DFT results

isolated slab with 5 metal-atom layers built from bulk non-polar Pbcn HfO2 in the (111) orientation, indexed with a = 4.9 Å, b = 5.7 Å, c = 5.2 Å, clean slab biaxially strained by -3% by r²SCAN+rVV10 (remark: not checked against measurements; it may have no barrier to the lower form; only metastable) -> tensile surface stress along the 6.93 Å in-plane lattice vector (compression negative) 7.86 N/m, surface stress perpendicular to the 6.93 Å cell edge (tensile positive) 8.98 N/m, absolute in-plane shear surface stress parallel to the 6.93 Å cell edge 2.54 N/m